Computed values

We ran r²SCAN+rVV10 on the etch step F2(g) → F (on a further Si and a further Si) + F (on its neighbour Si), with the surface's Si-Si parted (the first reaction of F2 near the Si-Si dimer bond of (*Si)2(*SiF)SiF) on Si(100)-(2×1) passivated with one F per dimer atom (two per dimer) (surface area of 1.18 nm² per cell) and found that its zero-point energy change upon adsorption prior to reaction is 0.03 eV and its ZPE correction to the reaction energy (separated reactants → product) is 0.05 eV.